{"compound": "a-InGaZnO₄ at a low density of 5.53 g/cm³", "system": "O atom (bonded to 2 In, 1 Ga and 1 Zn; 3.41 Å from the defect) at an O vacancy (charge 0; the missing O was bonded to 3 In and 1 Ga; nearest metals In at 1.7 Å, Ga at 1.8 Å, In at 2.4 Å, In at 2.6 Å and Zn at 3.3 Å)", "method": "HSE06 on r²SCAN geometries", "remark": "such values missed their lab check; a learned potential made the glass; the sign means little, as η is near 1", "¹⁷O QCC (C_Q) [MHz]": 1.53}
{"compound": "Ga₂O₃ (amorphous)", "system": "O atom (bonded to 3 Ga; 3.06 Å from the defect) at interstitial H (charge -1; as H on metal; nearest metals Ga at 1.5 Å, Ga at 1.9 Å, Ga at 2.9 Å, Ga at 3.2 Å and Ga at 3.3 Å)", "method": "HSE06 on r²SCAN geometries", "remark": "such values missed their lab check; a learned potential made the glass; usually not the lowest form at this charge", "¹⁷O QCC (C_Q) [MHz]": 5.80}
{"compound": "amorphous mixed oxide of indium, gallium and zinc in the atomic proportions 1:1:2", "system": "O atom (neighbours Ga at 1.91 Å (which has 4 O), Zn at 2.01 Å (4 O), Zn at 2.06 Å (3 O), In at 2.19 Å (4 O); 2.62 Å from the defect) at an O vacancy holding one H (charge +1; as H on metal; the missing O was bonded to 2 In and 2 Zn; nearest metals Zn at 1.8 Å, In at 2.1 Å, In at 2.3 Å, Zn at 2.5 Å and In at 3.1 Å)", "method": "HSE06 on r²SCAN geometries", "remark": "such values missed their lab check; a learned potential made the glass", "¹⁷O QCC (C_Q) [MHz]": -3.54, "asymmetry parameter of the nuclear quadrupole interaction": 0.09}
{"compound": "amorphous mixed oxide of indium, gallium and zinc in the atomic proportions 4:2:3", "system": "O atom (bonded to 1 Ga and 2 Zn at 1.90 to 1.94 Å), quenched structure 6, no defects", "method": "DFT (r2SCAN)", "remark": "such values missed their lab check; a learned potential made the glass", "¹⁷O QCC (C_Q) [MHz]": 3.42, "asymmetry parameter of the nuclear quadrupole interaction": 0.27}
{"compound": "amorphous oxide of In and Ga in the atomic ratio 3:1", "system": "O atom (bonded to 3 In; 2.83 Å from the defect) at an O vacancy holding one H (charge +1; as H on metal; the missing O was bonded to 3 In and 1 Ga; nearest metals Ga at 1.7 Å, In at 2.2 Å, In at 2.5 Å, Ga at 3.3 Å and In at 3.4 Å)", "method": "LAK on r²SCAN geometries", "remark": "such values missed their lab check; a learned potential made the glass", "¹⁷O QCC (C_Q) [MHz]": 5.43}
{"compound": "amorphous mixed oxide of indium, gallium and zinc in the atomic proportions 3:1:2", "system": "O atom (bonded to 3 In at 2.07 to 2.15 Å), quenched structure 5, no defects", "method": "LAK on r²SCAN geometries", "remark": "such values missed their lab check; a learned potential made the glass", "¹⁷O QCC (C_Q) [MHz]": 4.60}
{"compound": "amorphous In-Ga-Zn oxide (In:Ga:Zn = 1:3:2)", "system": "O atom (bonded to 4 Zn; 3.91 Å from the defect) at interstitial H (charge +1; as a hydroxyl; nearest metals Ga at 2.4 Å, Zn at 2.5 Å, Ga at 2.9 Å, In at 3.0 Å and In at 3.0 Å)", "method": "DFT (r2SCAN)", "remark": "such values missed their lab check; a learned potential made the glass", "¹⁷O QCC (C_Q) [MHz]": -1.47, "asymmetry parameter of the nuclear quadrupole interaction": 0.71}
{"compound": "amorphous mixed oxide of indium, gallium and zinc in the atomic proportions 2:1:2", "system": "O atom (bonded to 2 In and 1 Ga; 3.37 Å from the defect) at an O vacancy (charge 0; the missing O was bonded to 3 In; nearest metals In at 1.8 Å, In at 1.9 Å, In at 2.5 Å, In at 3.2 Å and Zn at 3.5 Å)", "method": "DFT (r2SCAN)", "remark": "such values missed their lab check; a learned potential made the glass", "¹⁷O QCC (C_Q) [MHz]": 3.66, "asymmetry parameter of the nuclear quadrupole interaction": 0.87}
{"compound": "In₂O₃ (amorphous)", "system": "O atom (bonded to 3 In; 3.04 Å from the defect) at an O vacancy holding one H (charge +1; as H on metal; the missing O was bonded to 3 In; nearest metals In at 1.9 Å, In at 2.3 Å, In at 2.4 Å, In at 3.4 Å and In at 4.0 Å)", "method": "HSE06 on r²SCAN geometries", "remark": "such values missed their lab check; a learned potential made the glass", "¹⁷O QCC (C_Q) [MHz]": 4.85}
{"compound": "amorphous oxide of In and Zn in the atomic ratio 1:1", "system": "O atom (bonded to 1 In and 3 Zn at 1.94 to 2.17 Å), quenched structure 4, no defects", "method": "r²SCAN with semicore states", "remark": "such values missed their lab check; a learned potential made the glass", "¹⁷O QCC (C_Q) [MHz]": 3.61}
{"compound": "amorphous mixed oxide of indium, gallium and zinc in the atomic proportions 2:1:1", "system": "O atom (bonded to 2 In and 2 Zn at 2.00 to 2.19 Å), quenched structure 4, no defects", "method": "DFT (r2SCAN)", "remark": "such values missed their lab check; a learned potential made the glass", "¹⁷O QCC (C_Q) [MHz]": 3.03, "asymmetry parameter of the nuclear quadrupole interaction": 0.56}